{"compound": "rock-salt CaS", "method": "evGW0 from r2SCAN", "least direct gap by evGW0 [eV]": 5.67, "measured": "smallest direct gap = 5.3 eV"}